Simulation summary

| compound | symmetry | method | result |
|---|---|---|---|
| Rb3CoF6 | Fm-3m | r²SCAN+rVV10 | density 4.17 g/cm^3; energy relative to the most stable decomposition products -27 meV/atom; energy of cohesion 4.05 eV/atom |
| Ce3Mn4Sn4 | Immm | DFT (r2SCAN) | density 7.00 g/cm^3; energy of cohesion 3.93 eV/atom |
| HgCdSn2Sb4 | I-4 | r²SCAN+rVV10 | density 6.27 g/cm^3; energy relative to the most stable decomposition products 23 meV/atom; energy of cohesion 2.53 eV/atom; electronic density of states at the Fermi level N(EF) 0.00 per eV per atom |
| TbMgCo4 | F-43m | DFT (r2SCAN) | density 8.06 g/cm^3; energy relative to the most stable decomposition products 22 meV/atom; electronic density of states at the Fermi level N(EF) 1.06 per eV per atom |
| NdTm3S6 | P21/m | DFT (r2SCAN) | density 6.56 g/cm^3; energy relative to the most stable decomposition products 35 meV/atom |
| Mg4ZnSe5 | Cmc21 | r²SCAN+rVV10 | density 3.66 g/cm^3; energy relative to the most stable decomposition products 25 meV/atom; energy of cohesion 3.56 eV/atom |
| lanthanum tungsten nitride | R3c | DFT (r2SCAN) | density 9.35 g/cm^3; energy relative to the most stable decomposition products -93 meV/atom; energy of cohesion 6.47 eV/atom |
| Ir5Pt | P4/mmm | DFT (r2SCAN) | density 22.23 g/cm^3; energy relative to the most stable decomposition products 30 meV/atom; energy of cohesion 6.85 eV/atom; electronic density of states at the Fermi level N(EF) 1.02 per eV per atom |
| ErFe3Ge2 | P63/mmc | DFT (r2SCAN) | density 8.49 g/cm^3; energy relative to the most stable decomposition products 21 meV/atom; electronic density of states at the Fermi level N(EF) 0.58 per eV per atom |
| CuMg5O6 | C2/m | DFT (r2SCAN) | density 4.16 g/cm^3; energy relative to the most stable decomposition products 42 meV/atom; energy of cohesion 5.02 eV/atom |
| Tl6Te3S | C2/m | DFT (r2SCAN) | density 8.09 g/cm^3; energy relative to the most stable decomposition products 31 meV/atom; energy of cohesion 2.55 eV/atom |
| tricobalt phosphide | I-4 | DFT (r2SCAN) | density 8.11 g/cm^3; energy relative to the most stable decomposition products 84 meV/atom; energy of cohesion 4.65 eV/atom; electronic density of states at the Fermi level N(EF) 0.56 per eV per atom |